- CsCuAl2Br8 in P-3, No. 147: r²SCAN+rVV10 m*_DOS (electrons) 0.36 m_e, electron effective density of states (Nc) at 300 K 5.5e+18 per cm³, ΔE to next CB 1.26 eV, effective mass of a hole (m*_h) 19 m_e, density-of-states mass m_d* for holes 18 m_e, effective valence band density of states (300 K) 2e+21 per cm³
- In2TaCl6 in I4/mmm, No. 139: r²SCAN+rVV10 m*_DOS (electrons) 3.2 m_e, electron effective density of states (Nc) at 300 K 1.4e+20 per cm³, energy separation to the next conduction band of the same spin 0.00 eV, effective mass of a hole (m*_h) 2.1 m_e, density-of-states mass m_d* for holes 3.4 m_e, effective valence band density of states (300 K) 1.6e+20 per cm³
- C14H10N4O3 in P-1, No. 2: r²SCAN+rVV10 m*_DOS (electrons) 7.9 m_e, electron effective density of states (Nc) at 300 K 5.6e+20 per cm³, ΔE to next CB 0.03 eV, effective mass of a hole (m*_h) 3.9 m_e, density-of-states mass m_d* for holes 4.2 m_e, effective valence band density of states (300 K) 2.2e+20 per cm³
- Li2PbO3 in C2/c, No. 15: r2SCAN meta-GGA m*_DOS (electrons) 0.37 m_e, electron effective density of states (Nc) at 300 K 5.7e+18 per cm³, ΔE to next CB 3.59 eV, effective mass of a hole (m*_h) 1.7 m_e, density-of-states mass m_d* for holes 3.8 m_e, effective valence band density of states (300 K) 1.9e+20 per cm³
- Sr4Ca3MnO8 in R-3m: r²SCAN+U m*_DOS (electrons) 0.89 m_e, electron effective density of states (Nc) at 300 K 2.1e+19 per cm³, energy separation to the next conduction band of the same spin 0.00 eV, effective mass of a hole (m*_h) 1.7 m_e, density-of-states mass m_d* for holes 5.4 m_e, effective valence band density of states (300 K) 3.1e+20 per cm³
- GeNb(PO4)3 in R3c, No. 161: r2SCAN meta-GGA m*_DOS (electrons) 7.8 m_e, electron effective density of states (Nc) at 300 K 5.5e+20 per cm³, ΔE to next CB 0.04 eV, effective mass of a hole (m*_h) 3.4 m_e, density-of-states mass m_d* for holes 3.0 m_e, effective valence band density of states (300 K) 1.3e+20 per cm³
- Rb4MgU3O12 in Im-3m, No. 229: r2SCAN meta-GGA m*_DOS (electrons) 19 m_e, electron effective density of states (Nc) at 300 K 2e+21 per cm³, ΔE to next CB 0.00 eV, effective mass of a hole (m*_h) 14 m_e, density-of-states mass m_d* for holes 30 m_e, effective valence band density of states (300 K) 4.1e+21 per cm³
- NaIr(SO4)2 in C2/m, No. 12: r2SCAN meta-GGA m*_DOS (electrons) 9.4 m_e, electron effective density of states (Nc) at 300 K 7.2e+20 per cm³, ΔE to next CB 0.51 eV, effective mass of a hole (m*_h) 3.6 m_e, density-of-states mass m_d* for holes 12 m_e, effective valence band density of states (300 K) 1.1e+21 per cm³
- Na2AgNiO4 in P2/m, No. 10: r²SCAN+U m*_DOS (electrons) 1.7 m_e, electron effective density of states (Nc) at 300 K 5.5e+19 per cm³, energy separation to the next conduction band of the same spin 0.21 eV, energy offset to the CBM of the other spin channel 0.04 eV, effective mass of a hole (m*_h) 1.8 m_e, density-of-states mass m_d* for holes 2.1 m_e
- CsRb3K2Sb2 in P3m1, No. 156: r²SCAN+rVV10 m*_DOS (electrons) 0.18 m_e, electron effective density of states (Nc) at 300 K 1.9e+18 per cm³, ΔE to next CB 1.87 eV, effective mass of a hole (m*_h) 3.0 m_e, density-of-states mass m_d* for holes 6.8 m_e, effective valence band density of states (300 K) 4.4e+20 per cm³
- PtBr in R-3m, No. 166: r²SCAN+rVV10 m*_DOS (electrons) 2.1 m_e, electron effective density of states (Nc) at 300 K 7.7e+19 per cm³, ΔE to next CB 1.42 eV, effective mass of a hole (m*_h) 0.38 m_e, density-of-states mass m_d* for holes 0.35 m_e, effective valence band density of states (300 K) 5.3e+18 per cm³
- FrRbCu2Te2 in Cm: r²SCAN+rVV10 m*_DOS (electrons) 0.26 m_e, electron effective density of states (Nc) at 300 K 3.4e+18 per cm³, ΔE to next CB 0.33 eV, effective mass of a hole (m*_h) 0.49 m_e, density-of-states mass m_d* for holes 2.1 m_e, effective valence band density of states (300 K) 7.6e+19 per cm³
- BiAm3Sn4O14 in R-3m, No. 166: r2SCAN meta-GGA m*_DOS (electrons) 4.7 m_e, electron effective density of states (Nc) at 300 K 2.6e+20 per cm³, energy separation to the next conduction band of the same spin 0.06 eV, energy offset to the CBM of the other spin channel 1.08 eV, effective mass of a hole (m*_h) 4.8 m_e, density-of-states mass m_d* for holes 4.5 m_e
- CaAg2O4 in Pbcm, No. 57: r2SCAN meta-GGA m*_DOS (electrons) 2.0 m_e, electron effective density of states (Nc) at 300 K 6.9e+19 per cm³, ΔE to next CB 0.29 eV, effective mass of a hole (m*_h) 3.9 m_e, density-of-states mass m_d* for holes 4.2 m_e, effective valence band density of states (300 K) 2.2e+20 per cm³
- Ca5AgCl12 in C2/m, No. 12: r²SCAN+rVV10 m*_DOS (electrons) 14 m_e, electron effective density of states (Nc) at 300 K 1.3e+21 per cm³, energy separation to the next conduction band of the same spin 4.55 eV, energy offset to the CBM of the other spin channel 4.56 eV, hole effective mass parallel to the layers 49 m_e, density-of-states mass m_d* for holes 12 m_e
- švenekite (CaH4As2O8): r2SCAN meta-GGA m*_DOS (electrons) 0.51 m_e, electron effective density of states (Nc) at 300 K 9.1e+18 per cm³, ΔE to next CB 1.64 eV, effective mass of a hole (m*_h) 12 m_e, density-of-states mass m_d* for holes 13 m_e, effective valence band density of states (300 K) 1.2e+21 per cm³
- AgBi2F8 in C2/m, No. 12: r2SCAN meta-GGA m*_DOS (electrons) 20 m_e, electron effective density of states (Nc) at 300 K 2.3e+21 per cm³, energy separation to the next conduction band of the same spin 3.67 eV, effective mass of a hole (m*_h) 3.9 m_e, density-of-states mass m_d* for holes 7.3 m_e, effective valence band density of states (300 K) 5e+20 per cm³
- Sr6UO8 in Fm-3m, No. 225: r²SCAN+U m*_DOS (electrons) 0.73 m_e, electron effective density of states (Nc) at 300 K 1.6e+19 per cm³, energy separation to the next conduction band of the same spin 0.00 eV, energy offset to the CBM of the other spin channel 0.07 eV, effective mass of a hole (m*_h) 15 m_e, density-of-states mass m_d* for holes 4.8 m_e
- KBiP4O12 in P21/c, No. 14: r2SCAN meta-GGA m*_DOS (electrons) 5.3 m_e, electron effective density of states (Nc) at 300 K 3e+20 per cm³, ΔE to next CB 0.00 eV, effective mass of a hole (m*_h) 3.8 m_e, density-of-states mass m_d* for holes 5.2 m_e, effective valence band density of states (300 K) 3e+20 per cm³
- BiMgF6 in P-31c, No. 163: r2SCAN meta-GGA m*_DOS (electrons) 1.7 m_e, electron effective density of states (Nc) at 300 K 5.6e+19 per cm³, effective mass of a hole (m*_h) 12 m_e, density-of-states mass m_d* for holes 20 m_e, effective valence band density of states (300 K) 2.2e+21 per cm³, separation of the two highest valence bands in the VBM spin channel 2.09 eV
- C10H9Cl2HgN3 in P-1, No. 2: r²SCAN+rVV10 m*_DOS (electrons) 1.4 m_e, electron effective density of states (Nc) at 300 K 4.1e+19 per cm³, ΔE to next CB 0.10 eV, effective mass of a hole (m*_h) 4.4 m_e, density-of-states mass m_d* for holes 4.4 m_e, effective valence band density of states (300 K) 2.3e+20 per cm³
- GaTeSe2 in Pm, No. 6: r²SCAN+rVV10 m*_DOS (electrons) 0.43 m_e, electron effective density of states (Nc) at 300 K 7.2e+18 per cm³, ΔE to next CB 0.31 eV, effective mass of a hole (m*_h) 1.1 m_e, density-of-states mass m_d* for holes 2.9 m_e, effective valence band density of states (300 K) 1.2e+20 per cm³
- KYRuH6 in F-43m, No. 216: r2SCAN meta-GGA m*_DOS (electrons) 1.6 m_e, electron effective density of states (Nc) at 300 K 5.3e+19 per cm³, ΔE to next CB 0.73 eV, effective mass of a hole (m*_h) 33 m_e, density-of-states mass m_d* for holes 38 m_e, effective valence band density of states (300 K) 5.8e+21 per cm³
- Sr6ZnNb2O12 in C2/m, No. 12: r2SCAN meta-GGA m*_DOS (electrons) 2.7 m_e, electron effective density of states (Nc) at 300 K 1.1e+20 per cm³, ΔE to next CB 0.32 eV, effective mass of a hole (m*_h) 3.1 m_e, density-of-states mass m_d* for holes 3.0 m_e, effective valence band density of states (300 K) 1.3e+20 per cm³
- Li2AcNpF8 in I-4: r2SCAN meta-GGA m*_DOS (electrons) 41 m_e, electron effective density of states (Nc) at 300 K 6.6e+21 per cm³, energy separation to the next conduction band of the same spin 0.03 eV, density-of-states mass m_d* for holes 38 m_e, effective valence band density of states (300 K) 5.8e+21 per cm³, separation of the two highest valence bands in the VBM spin channel 0.05 eV
- C5H3N3O2 in P21/c, No. 14: r²SCAN+rVV10 m*_DOS (electrons) 2.2 m_e, electron effective density of states (Nc) at 300 K 7.9e+19 per cm³, ΔE to next CB 0.16 eV, effective mass of a hole (m*_h) 3.4 m_e, density-of-states mass m_d* for holes 3.7 m_e, effective valence band density of states (300 K) 1.8e+20 per cm³
- Am2Zr7O16 in R-3: r2SCAN meta-GGA m*_DOS (electrons) 2.3 m_e, electron effective density of states (Nc) at 300 K 9e+19 per cm³, energy separation to the next conduction band of the same spin 0.15 eV, energy offset to the CBM of the other spin channel 0.22 eV, effective mass of a hole (m*_h) 46 m_e, density-of-states mass m_d* for holes 16 m_e
- MgMn3Br8 in R-3m, No. 166: r²SCAN+U+rVV10 m*_DOS (electrons) 4.0 m_e, electron effective density of states (Nc) at 300 K 2e+20 per cm³, energy separation to the next conduction band of the same spin 0.01 eV, effective mass of a hole (m*_h) 3.0 m_e, density-of-states mass m_d* for holes 6.6 m_e, effective valence band density of states (300 K) 4.3e+20 per cm³
- Sr3Ag2Fe2O5S2 in I4/mmm, No. 139: r2SCAN meta-GGA m*_DOS (electrons) 28 m_e, electron effective density of states (Nc) at 300 K 3.6e+21 per cm³, energy separation to the next conduction band of the same spin 0.00 eV, effective mass of a hole (m*_h) 1.4 m_e, density-of-states mass m_d* for holes 5.8 m_e, effective valence band density of states (300 K) 3.5e+20 per cm³
- Ca2YPaO6 in R3, No. 146: r2SCAN meta-GGA m*_DOS (electrons) 35 m_e, electron effective density of states (Nc) at 300 K 5.2e+21 per cm³, ΔE to next CB 0.53 eV, effective mass of a hole (m*_h) 2.4 m_e, density-of-states mass m_d* for holes 5.3 m_e, effective valence band density of states (300 K) 3e+20 per cm³
- Ba2PbTeO6 in C2/m, No. 12: r2SCAN meta-GGA m*_DOS (electrons) 0.53 m_e, electron effective density of states (Nc) at 300 K 9.8e+18 per cm³, ΔE to next CB 2.10 eV, effective mass of a hole (m*_h) 0.88 m_e, density-of-states mass m_d* for holes 1.9 m_e, effective valence band density of states (300 K) 6.3e+19 per cm³
- C14H10O2 in P-1, No. 2: r²SCAN+rVV10 m*_DOS (electrons) 11 m_e, electron effective density of states (Nc) at 300 K 9.1e+20 per cm³, ΔE to next CB 0.00 eV, effective mass of a hole (m*_h) 11 m_e, density-of-states mass m_d* for holes 12 m_e, effective valence band density of states (300 K) 1e+21 per cm³